First-principles data

Compound	Symmetry	Theory	Average nearest-neighbor distance at the 8-coordinate Si site [Å]
Zr3Si2O10	C2/m	PBEsol	2.185